DFT results

r2SCAN+rVV10 run on ZrSeTe (space group Cm), sheet, 2 layers finished: calculated band gap = 0.00 eV
DFT-r2SCAN run on X2-Sc₂SiO₅ (space group C2/c) finished: lattice parameter a = 13.70 Å, unit-cell edge length b = 6.436 Å, unit cell dimension c = 9.978 Å
r2SCAN+D3(BJ) run on WSTe (space group P-6m2), As substituting for Te, 1 in 8 finished: energy of substitution = 0.34 eV
OFR2 run on Pd₂Mo (112̄0) (space group R3̄m), 11.0 Å film finished: workfunction = 4.49 eV